Computed values

formula, method, shortest Zr-O bond length to the leaving ligand in the reactant [Å], longest Zr–O distance to the leaving group in the reactant [Å], total Wiberg-Mayer bond index to the leaving ligand, total Bader charge of the departing ligand in the reactant complex [e], electronic dissociation energy to frozen fragments [kJ/mol]
gas-phase reaction Zr(NMe2)3(O2CH) → Zr(NMe2)3 + O2CH, PBE0-D3(BJ), 2.275, 2.334, 0.64, -0.79, 584